Computed values

Compound	Space group	Method	Energy of formation [eV/atom]
Ru$_2$Sc	Fd$\bar{3}$m, cubic	DFT (PBE)	-0.33